{"compound": "Ru(0001) (clean surface)", "system": "reaction AlHMe2 → AlHMe* + Me* (AlHMe2 = hydridodimethylaluminium), 1.01 nm² surface unit cell, gas-phase pressure of 10 Pa", "method": "transition-state theory on r2SCAN+rVV10", "remark": "this method missed its lab check on sticking probabilities; an upper limit; no saddle was found; other bonds change too", "log10(r_net / s⁻¹) per site at 150 °C, competing reactions neglected": 4.5, "log10(r_net / s⁻¹) per site at 250 °C, competing reactions neglected": 4.5, "log10(r_net / s⁻¹) per site at 350 °C, competing reactions neglected": 4.4, "log10(r_net / s⁻¹) per site at 450 °C, competing reactions neglected": 4.4}